First-principles data

Lu2BiCl2 (space group P-3m1) by r2SCAN+rVV10 => net magnetic moment μ 0.00 μB per atom
YTl2SbS4 (space group R-3m) by r2SCAN => electron effective mass in the lightest direction 0.23 m0, effective electron mass m_n* in the direction of largest mass 0.59 m0, conduction-band density of states effective mass 0.29 m0, energy separation to the next conduction band at the CBM 1.26 eV, closest approach in energy of the next band to the lowest conduction band in the vicinity of the CBM 1.15 eV, smallest principal effective mass of holes 0.26 m0
magnesium indium selenide (MgIn2Se4) (space group P21/m) by DD-RSH-CAM with spin-orbit coupling => computed band-gap energy 2.24 eV
Be2LaN2 (space group I4/mcm) by r2SCAN => cell volume per atom 11.9 A^3/atom
PdCuCs3S4 (space group Cmcm), element: Cu by harmonic phonons in HSE06 (as a correction to r2SCAN's) => lowest ω_opt(Γ) from HSE06 (< 0 if imaginary) -14 cm-1, highest Γ-point phonon frequency without LO-TO splitting (HSE06) 374 cm-1, HSE06 frequency of the lowest cell-doubling zone-boundary mode (imaginary modes shown as negative) -7 cm-1, HSE06 most negative phonon frequency (0 if no imaginary modes) -14 cm-1, highest HSE06 phonon frequency 378 cm-1
CuYSi (space group P63/mmc) by r2SCAN => volumetric mass density 5.37 g/cm³, E_hull (compound itself excluded from the hull) -66 meV/atom, E_coh 4.97 eV per atom, Fermi-level density of states 0.41 per eV per atom
SrBaNH (space group R3m) by DD-r2SCANH with spin-orbit coupling => offset of the lowest direct gap above the band gap computed with DD-r²SCANH 0.07 eV
TaGe (space group Pnma) by r2SCAN+rVV10 => cell volume per atom 16.4 A^3/atom
Al2AgPSe2 (space group I-4m2) by r2SCAN+rVV10 => volumetric mass density 4.23 g/cm³, E_hull (compound itself excluded from the hull) 23 meV/atom, E_coh 3.96 eV per atom
VCuO3 (space group Fmmm) by HSE06 => computed band-gap energy 2.20 eV
titanium tin carbide MAX phase by r2SCAN => cell volume per atom 14.9 A^3/atom
In5HgNi6 (space group Pmm2) by r2SCAN+rVV10, from the Fermi surface => mean free-carrier plasma frequency ω_pl 4.70 eV
Pd2La2I (space group C2/m) by r2SCAN => net magnetic moment μ 0.00 μB per atom
KGe5As5P2 (space group Pmc21) by r2SCAN+rVV10 => frequency of the softest optical mode at the Brillouin-zone center 41 cm-1, highest phonon frequency at Γ with the non-analytical term correction 378 cm-1
BiTlHg (space group P3m1) by PBEsol => heat of formation 0.03 eV per atom
Lu2BeZn (space group Fm-3m) by r2SCAN => volumetric mass density 9.02 g/cm³, E_hull (compound itself excluded from the hull) 71 meV/atom, E_coh 3.65 eV per atom, Fermi-level density of states 0.63 per eV per atom
Cs4ThO4 (space group C2/m) by r2SCAN => volumetric mass density 5.87 g/cm³, E_coh 4.41 eV per atom
OsTc2Ta2Zr (space group P-3m1) by r2SCAN => volumetric mass density 14.14 g/cm³, E_hull (compound itself excluded from the hull) 31 meV/atom, E_coh 7.60 eV per atom, Fermi-level density of states 0.21 per eV per atom
Ca2PoI2 (space group R-3m), temperature: 300, bands: hse06, carriers: holes, doping: 19 by strained cells' levels (r2SCAN, without spin-orbit coupling) => valence-band deformation potential 2.1 eV
SrBi (space group Cmcm) by r2SCAN, for the best-conducting or the mean polarisation => lowest plasmon resonance energy (max-conductivity or avg. polarization) 1.54 eV
BaMg2Au4 (space group I4/mmm) by r2SCAN => computed band-gap energy 0.00 eV
TlPdRbP2 (space group Cmcm) by r2SCAN => net magnetic moment μ 0.00 μB per atom
BeLiAs (space group P4/nmm) by HSE06 => computed minimum direct band gap 1.91 eV, volumetric mass density 3.52 g/cm³, E_hull (compound itself excluded from the hull) -125 meV/atom; vs measured: density 3.41 g/cm³ (ZrSiS type, single crystal)
4H-SnS2 (space group P63mc) by r2SCAN+rVV10 => heat of formation -0.52 eV per atom; vs measured: SnS2 (P-3m1): formation enthalpy -167 kJ/mol, or -0.577 eV/atom (298 K)